First-principles data

## Bi2BaS4 [P-6]
r²SCAN+rVV10 results
E_f: -1.08 eV/atom

## NiAs-type ScTe [P63/mmc]
r²SCAN results
bulk modulus K: 67 GPa

## In2Mg6N [P4/mmm], interstitial He
r²SCAN results
E_b of one added He atom: -1.96 eV
volume occupied by a single inserted He atom: 13.5 Å^3
ΔM_tot of the cell on adding one He atom: 0.00 μ_B

## Hg2TeS [I-42d]
r²SCAN+rVV10 results
total magnetic moment per atom: 0.00 μ_B/atom

## trichromium dicarbide [Cmcm], non-spin-polarized
r²SCAN results
E_f: 0.06 eV/atom
observed: Cr3C2 (Pnma): formation enthalpy -85.35 kJ/mol

## GaInMgTe4 [I-4]
r²SCAN+rVV10 results
average volume per atom: 33.3 Å³/atom

## ZrHfN2 [R-3m], temperature: 1600
PET-MAD results
spread in axial thermal expansivity (largest minus smallest) from 300 to 1600 K, by molecular dynamics with a foundation-model potential: 0.0 ppm/K

## KAg3Cu4Al8Te16 [I-4], (100) surface
r²SCAN results
surface energy: 0.41 J/m^2

## BiSn12Ag3Hf20 [P-31m]
r²SCAN results
ρ: 12.03 g cm⁻³
signed distance to the hull of all other phases (positive above): 17 meV/atom
cohesive energy E_c: 5.32 eV/atom
DOS at the Fermi level: 0.70 per eV per atom

## Tl2HgSiSe4 [I-42m]
r²SCAN+rVV10 results
shear modulus G: 13 GPa
E: 35 GPa

## D022 vanadium trialuminide
r²SCAN results
bulk modulus K: 132 GPa

## rubidium cyanate [Ima2]
r²SCAN results
hole polaron level depth (ε_pol − E_VBM): 1.85 eV
hole self-trapping energy: 0.79 eV

## Sc3AsTe3 [P2_1/m]
r²SCAN results
shear modulus G: 31 GPa
E: 76 GPa

## Ga2AgTb [Cmcm]
r²SCAN results
remark: 4f moments left out
total magnetic moment per atom: 0.00 μ_B/atom

## CaRh3B2 [P6/mmm]
r²SCAN results
total magnetic moment per atom: 0.00 μ_B/atom

## lead nickel vanadate [I4_1cd], (110) facet
r²SCAN+U results
surface energy: 1.05 J/m^2